{"compound": "V3HfSi4", "space_group": "No. 25", "system": "-1% (100) biaxial strain", "method": "DFT-PBE", "atomic volume [Å³ per atom]": 14.4}
{"compound": "SiZr2TiO8", "space_group": "No. 12", "method": "DFT-PBEsol", "calculated direct band gap [eV]": 1.517}
{"compound": "Fe6LiGe3Si", "space_group": "No. 160", "method": "MACE-MPA-0 (machine-learned potential)", "bulk modulus B [GPa]": 119}
{"compound": "MoWS4", "system": "two-dimensional crystal", "method": "DFT-PBEsol", "ionization potential [eV]": 5.89}
{"compound": "MoW2S3Se3", "system": "two-dimensional crystal, biaxial in-plane strain ε = +1%", "method": "DFT-PBE", "remark": "doubtful", "CBM depth below vacuum [eV]": 3.88}
{"compound": "MgTiNi2Bi2", "space_group": "R3m", "system": "-2% biaxial strain in the (0001) plane", "method": "DFT-PBEsol", "strain component in the direction normal to (0001) [%]": 1.670}
{"compound": "RuAlBi2O6", "space_group": "No. 146", "method": "rSCAN", "total magnetic moment per atom [μB/atom]": 0.10}
{"compound": "Ti3ZrO8", "space_group": "No. 65", "system": "+1.5% shear, axes [100] and [010]", "method": "rigid-ion Morse (force field)", "E(ε) − E(0) [meV/atom]": 0.619, "tangential stress [GPa]": 1.204}
{"compound": "LuPb2AsO6", "space_group": "P4/mmm", "system": "at 10 GPa", "method": "PET-MAD-S 1.6 (machine-learned potential)", "atomic volume [Å³ per atom]": 12.5}
{"compound": "C54 TiSi2", "space_group": "No. 70", "system": "-2% (001) biaxial strain", "method": "DFT (LDA)", "longest Ti bond length in the first coordination shell [Å]": 2.682, "strain component in the direction normal to (001) [%]": 0.551}
{"compound": "CsCu2Br3", "space_group": "Cmcm", "method": "AM05", "direction-averaged hole mass mh (harmonic mean) [m_e]": 1.832}
{"compound": "TaHfGeO6", "space_group": "No. 44", "system": "pressure: 15 GPa", "method": "PET-OMat-S (machine-learned potential)", "atomic volume [Å³ per atom]": 9.9}